Calculated properties

r2SCAN gives W on Hf's site next to a vacancy of O in monoclinic HfO2 (P21/c) (in its lowest form at each charge) (remark: the supercell may bias an open shell's anisotropy; not checked against measurements) a lowest eigenvalue of the elastic dipole tensor in charge state +1, with the Fermi level at the VBM (positive for lattice expansion) of -9.0 eV, a second-largest principal value of the elastic dipole tensor P_ij at q = +1 with the Fermi level at the valence band edge (positive sign for expansion) of -8.1 eV and an elastic dipole tensor, max. principal value (q = +1, E_F at VBM, > 0 for expansion) of -3.2 eV.